## trigonal In$_{5}$GaN$_{6}$ [P3m1]
MACE-MPA-0+D3(BJ) (machine-learned potential) results
volume: 15.1 Å³ per atom

## rhombohedral Ga$_{2}$Al$_{2}$BP$_{5}$ [R3m]
PET-OMat-S+D3(BJ) (machine-learned potential) results
energy of formation: -0.32 eV per atom